Calculated properties

Compound	Space group	Case	Method	Adsorption energy of whole CH4 in r2SCAN [eV]
hexagonal Ge5Sr9	P63/m, hexagonal	(0001) slab	DFT (r2SCAN)	-0.12
rhombohedral AgGa2Pr	R-3m, rhombohedral	(01-12) slab	DFT (r2SCAN)	-0.27